Calculated properties

rock-salt magnesia(1 1 0) surface, 14.9 Å film; DFT-PBE; electron affinity (EA): 2.53 eV [observed: MgO (Fm-3m): electron affinity 1 eV]